At the transition-state theory on rev-vdW-DF2//r2SCAN+rVV10 level, the etch step (*N)2(*NH)SiF + HF(g) + NH3(g) → (*N)2SiF2···*NH2 + NH3(g) (HF adding across the Si-N back bond (to *NH), with NH3 as the proton's relay) on β-Si₃N₄(0001) surface with 6.0 NH₂ and 6.0 NH groups per nm² (1.50 nm² surface cell) (remark: r2SCAN+rVV10 missed its lab check on barriers) shows a lg(k/s⁻¹) at 25 °C, reactant already adsorbed of -13.2, a lg(k/s⁻¹) at 250 °C, reactant already adsorbed of -2.5 and a lg(k/s⁻¹) at 600 °C, reactant already adsorbed of 3.1.